Within DFT-r2SCAN, hexagonal ZrP is found to have a superconducting temperature at other mu star (0.10) of 0.00 K and a superconducting temperature at other mu star (0.16) of 0.00 K.
Within DFT-r2SCAN, Al6 Co1 Ga2 (No. 189) is found to have a superconducting temperature at other mu star (0.10) of 4.3 K and a superconducting temperature at other mu star (0.16) of 2.4 K.
ZrTa3C4 (Pm-3m) was studied in PBEsol+SOC, where its superconducting temperature at other mu star (0.10) equals 7.9 K and its superconducting temperature at other mu star (0.16) equals 3.9 K.
Within DFT-r2SCAN, Al9 Co2 Sr1 (No. 191) is found to have a superconducting temperature at other mu star (0.10) of 0.00 K and a superconducting temperature at other mu star (0.16) of 0.00 K.
Ga12 Pt1 Y4 (No. 229) was studied in PBEsol+SOC, where its superconducting temperature at other mu star (0.10) equals 0.00 K and its superconducting temperature at other mu star (0.16) equals 0.00 K.
Within PBEsol+SOC, Ba1 La2 Te3 (No. 164) is found to have a superconducting temperature at other mu star (0.10) of 0.00 K and a superconducting temperature at other mu star (0.16) of 0.00 K.
Within DFT-r2SCAN, Cu1 P1 Zr4 (No. 124) is found to have a superconducting temperature at other mu star (0.10) of 1.3 K and a superconducting temperature at other mu star (0.16) of 0.30 K.
alpha-Ce (No. 225) was studied in PBEsol+SOC, where its superconducting temperature at other mu star (0.10) equals 0.00 K and its superconducting temperature at other mu star (0.16) equals 0.00 K.